hybrid DFT (HSE06) gives TiRu6Si5 in Cmmm a density of states N(E) averaged over approximately E_F ± 0.4 eV of 0.091 states/eV per atom.